Calculated properties

Ti-site V in amorphous TiB₂, mean value over the sites sampled
functional: PBEsol on r²SCAN geometries
remark: not checked against measurements; a learned potential made the glass
ΔE_sub, reference: bulk V, bulk Ti: 0.53 eV

Nb in place of one Co atom 0.2 Å below the Al/Co-terminated CoAl(110) surface
functional: BEEF-vdW on rescaled rev-vdW-DF2 geometries
remark: the same calculation in rev-vdW-DF2 missed its lab check on pure metals
Nb-for-Co substitutional energy E_subst (reference states: pure solid Nb, pure ferromagnetic solid Co): 1.34 eV
seg. energy (ref. like site at depth 4.1 Å, negative favors this site): -1.35 eV

Ga_Ti in Ti₅Si₃(0001) (Si/Ti-terminated, site depth 0.2 Å)
functional: RPBE on rescaled rev-vdW-DF2 geometries
remark: the same calculation in rev-vdW-DF2 missed its lab check on pure metals
E_form(Ga_Ti) with respect to GaH₃(g) − 3/2 H₂(g) and solid Ti: -0.91 eV
seg. energy (ref. like site at depth 5.1 Å, negative favors this site): -1.50 eV

Sb in place of one Ru atom 2.3 Å below the Ru(10-11) surface
functional: rev-vdW-DF2
remark: this method missed its lab check on pure metals
E_form(Sb_Ru) with respect to SbH₃(g) − 3/2 H₂(g) and solid Ru: -0.27 eV
seg. energy (ref. like site at depth 4.4 Å, negative favors this site): 0.23 eV